DFT results

A neutral Rh-on-Ru antisite (site 1 of 3) in Y4Ru3Rh (P4/mmm) (32-atom cell, from the pure elements) was studied in SevenNet-l3i5 (machine-learned potential), where its defect formation enthalpy ΔH_f equals -1.17 eV.

A neutral vacancy on the Mo sublattice (site 3 of 3) in Ta6Mo5Co (Immm) (24-atom cell, from the pure elements) was studied in HSE06 (remark: doubtful: it includes the strain energy of another functional's geometry), where its defect formation enthalpy ΔH_f equals 3.13 eV.

Within LDA, a neutral vacancy on the Sb sublattice in Ga4PAs2Sb (Pm) (32-atom cell, from the pure elements) (remark: doubtful: it includes the strain energy of another functional's geometry) is found to have a defect formation enthalpy ΔH_f of 2.45 eV.

Within PBEsol, a neutral vacancy on the Ge sublattice (next to 4 Ge) in Ge7C (P-43m) (32-atom cell, C-rich) is found to have a defect formation enthalpy ΔH_f of 1.54 eV.